First-principles data

[r2SCAN+rVV10] Mo1 O3 Sn1 (P1̄): average volume per atom = 15.2 A^3/atom
[DFT (r2SCAN)] CaRu2O5 (Pnma): average volume per atom = 11.2 A^3/atom
[r2SCAN+rVV10] O5 Sb1 W1 (P2₁): average volume per atom = 12.5 A^3/atom
[r2SCAN+rVV10] copper antimony ditelluride (R3̄m): average volume per atom = 25.2 A^3/atom